Simulation summary

Formula & Space group & System & measured & Functional & Result \\
\hline
tetragonal Hf$_2$Au$_3$Zn intermetallic & P4mm & - & - & LDA & volume 17 Å³ per atom \\
monoclinic ScAg$_3$As$_2$O$_8$ & C2/m & +3% uniaxial strain along [010] & - & TM & E$_{strain}$ 3.862 meV/atom; uniaxial normal stress (compression negative) 3.277 GPa \\
In2PtAg & P4/mmm & - & - & r2SCAN & (ρλ)_c 11.46 10⁻¹⁶ Ω m² \\
cubic MgScPtAu intermetallic & F$\bar{4}$3m & - & - & optPBE-vdW & heat of formation -0.9 eV atom⁻¹ \\
ZrAl3 & R-3m & - & ZrAl3 (tetragonal, I4/mmm): band gap = 0 eV (a metal, no gap) & PBEsol & theoretical E$_{gap}$ 0.0 eV \\
trigonal hafnium niobium tantalum nitride (HfNb$_2$TaN$_4$) & P3m1 & on the lattice of HfNb2VN4 & - & WC & density of states within about 0.2 eV of the Fermi energy 0.182 states/eV per atom \\
V2TaNbN4 & P3m1 & - & - & HSE06 & density of states within about 0.2 eV of the Fermi energy 0.434 states/eV per atom \\
orthorhombic Cd$_4$SeTe$_3$ & Pmm2 & - & - & r2SCAN & volume 34 Å³ per atom \\